Simulation summary

r²SCAN gives Ba6PtTi5O18 (P3m1) (at 600 kelvin) a frequency below which heat is carried in 100 nm grains (50%) of 60 cm-1 and a frequency below which heat is carried in 100 nm grains (90%) of 219 cm-1.

r²SCAN gives RuO(PO4) (C2/c) a formation energy of -1.66 eV/atom.

r2SCAN+U and HSE06 predicts that Sr3Ta2VO9 (P-3m1) has a strongest infrared line of 594 cm-1, a strongest infrared line's intensity of 3087 km/mol, a total infrared intensity of 16072 km/mol and a highest polar longitudinal frequency of 856 cm-1.

r2SCAN+rVV10 gives NaLiTe (Pnma) (at 300 K) a frequency below which heat is carried (50%) of 43 cm-1 and a frequency below which heat is carried (90%) of 84 cm-1.

r2SCAN+rVV10 predicts that K2CuCl3 (Pnma) has a calculated least direct gap of 2.62 eV.

r2SCAN with spin–orbit coupling gives holes in the valence band of Cu2MgO4 (I41/a) (remark: The undoped crystal's own electrons and holes change the coefficient by 10 μV/K or more up to 10¹⁸ per cm³ at 600 K and up to 10¹⁹ at 900 K, and the second set's often at heavier doping and lower temperature too. Those values, of which some even have their sign reversed, hang on the gap, and on giving electrons and holes the same relaxation time. r2SCAN usually makes a gap too narrow; The holes are so heavy that they may hop rather than move in bands, which the calculation assumes) a Seebeck coefficient at 600 K (doping 1e+18 per cm³) of 755 μV/K, a Seebeck coefficient at 600 K (doping 1e+19 per cm³) of 635 μV/K, a Seebeck coefficient at 600 K (doping 1e+20 per cm³) of 437 μV/K and a Seebeck coefficient at 600 K (doping 1e+21 per cm³) of 238 μV/K.

r2SCAN+U gives SrLaMo2O8 (I-4) a rms displacement at 298 K (O, c) of 0.105 Å and a rms displacement at 298 K (O, perpendicular to c) of 0.104 Å.

r²SCAN gives cesium lead carbonate fluoride (P-6m2) an energy above hull of 0.0 meV/atom, a cohesive energy of 4.86 eV/atom, a density of 5.50 g/cm³ and a formation energy with spin-orbit coupling of -1.877 eV/atom.